Simulation summary

With DFT-PBEsol, we obtain for BIn2N4Y (No. 139) a mean electron mass of 0.10 electron masses.
Calculations on HfLi8O6 (No. 148) with LAK yield a mean electron mass of 1.59 electron masses.